Computed values

crystal & space group & system & functional & volume per atom [Å³/atom] \\
\hline
tetragonal Ni-Co-Al compound NiCo₅Al₄ & P4/mmm, #123 & external pressure of 5 GPa & GGA-PBEsol & 10.9 \\
orthorhombic Cu-Pt-Au compound Cu₇PtAu & Imm2, #44 & - & r²SCAN & 12.7 \\